Computed values

* ordered Ba0.5Ca0.5 (P4/nmm, No. 129): HSE12s average DOS within approximately ±0.2 eV of the Fermi level 0.861 states/eV per atom, mean Fermi velocity ⟨v_F⟩ 2.637 10⁵ m/s
* ordered Ge0.25Si0.75 (P31m, No. 157): GGA-PBEsol calculated largest gap near E_F 0.304 eV, calculated E_gap (HOMO-LUMO) 0.304 eV